With PBE+D3(BJ), we obtain for B<sub>4</sub>N<sub>3</sub>P (R-3m) (strained +4.5% in shear between [1-100] and [11-20]) an electron effective mass of 0.65 m_e.

With vdW-DF-C09, we obtain for ZrTi<sub>3</sub>O<sub>8</sub> (Cm) an electron effective mass of 0.64 m_e.

With GGA-PBEsol, we obtain for Li<sub>8</sub>PbO<sub>6</sub> (octalithium plumbate) (R-3) ((11-20) plane strained biaxially by -3%) an electron effective mass of 0.72 m_e.

With GFN1-xTB (tight binding), we obtain for AlB3N4 (Pmm2) (at 1 GPa) an electron effective mass of 1.31 m_e.

With r²SCAN, we obtain for VPO<sub>5</sub> (oxovanadium(V) phosphate) (C2/c) an electron effective mass of 0.99 m_e.

With r²SCAN, we obtain for CdHgZn<sub>3</sub>S<sub>5</sub> (R3m) ((0001) plane strained biaxially by -0.8%) an electron effective mass of 0.16 m_e.

Calculations on GeTiO4 (F-43m) (on the lattice of GeSiO4) with GGA-PBE (remark: doubtful) yield an electron effective mass of 3.66 m_e.

With DFT-LDA, we obtain for Sn<sub>4</sub>S<sub>5</sub>Se<sub>3</sub> (P3m1) ((0001) plane strained biaxially by +1%) (remark: doubtful: the gap is so narrow that the bands may be inverted) an electron effective mass of 0.30 m_e.

Calculations on orthorhombic barium lead oxide (uniaxial strain ∥ [100]: -1.5%, transverse dimensions constant) with GGA-PBE (remark: doubtful: the gap is so narrow that the bands may be inverted) yield an electron effective mass of 0.66 m_e.

With revPBE+D3(BJ), we obtain for LaLuO3 (R-3c) (at 12 GPa) an electron effective mass of 0.64 m_e.

With DFT-LDA, we obtain for InGaO<sub>3</sub> (Cm) an electron effective mass of 0.16 m_e.

With DFT-LDA, we obtain for Al<sub>2</sub>SbAs (P-4m2) an electron effective mass of 0.13 m_e.

Calculations on Y<sub>2</sub>ScInN<sub>4</sub> (I-4m2) with r2SCAN+D3(BJ) yield an electron effective mass of 0.35 m_e.

Calculations on LaScBr4Cl2 (Pm) (+0.75% uniaxial strain along [001]) with SCAN yield an electron effective mass of 1.97 m_e.

With LAK, we obtain for beta-lithium alanate (ε_[001] = +1%, uniaxial) an electron effective mass of 0.57 m_e.

Calculations on Ga<sub>2</sub>S<sub>3</sub> (digallium trisulfide) (P6<sub>1</sub>) (at a pressure of 2 GPa) with DFT-LDA yield an electron effective mass of 0.57 m_e.

With GGA-PBEsol, we obtain for CdMnSe<sub>2</sub> (Cm) an electron effective mass of 0.16 m_e.

Calculations on Pb2ZrSnO6 (Pmm2) with r²SCAN yield an electron effective mass of 0.35 m_e.

With PBE+D3(BJ), we obtain for WMoSe<sub>2</sub>Te<sub>2</sub> (P-6m2) (+1.5% equibiaxial strain in (0001), other strain components zero) an electron effective mass of 0.66 m_e.

Calculations on In<sub>3</sub>GaSe<sub>3</sub>S (P3m1) ((0001) plane strained biaxially by -2.4%) with PBE+D3(BJ) yield an electron effective mass of 0.12 m_e.

Calculations on Pb<sub>2</sub>SbNbO<sub>6</sub> (Amm2) (+2.4% equibiaxial strain in (001), other strain components zero) with GGA-PBE yield an electron effective mass of 0.55 m_e.

With GLLB-SC, we obtain for orthorhombic ZnGeN2 (Pna21) an electron effective mass of 0.18 m_e.

Calculations on SnWO<sub>5</sub> (Pm) ((001) plane strained biaxially by -1%) with GGA-PBEsol (remark: doubtful) yield an electron effective mass of 0.53 m_e.

With GGA-PBE, we obtain for LuBiSc2O6 (R32) an electron effective mass of 0.56 m_e.